{"formula": "BaTaO3", "sg": "Pm-3m", "xc": "LDA", "average volume per atom [Å³/atom]": 13}
{"formula": "HfNb4C2N3", "sg": "R-3m", "xc": "PET-MAD-S 1.6 (machine-learned potential)", "Voigt–Reuss–Hill shear modulus [GPa]": 122.0, "VRH-averaged elastic modulus E [GPa]": 315.5, "C11 [GPa]": 410.6, "C12 [GPa]": 153.8, "C13 [GPa]": 193.4, "C33 [GPa]": 379.1}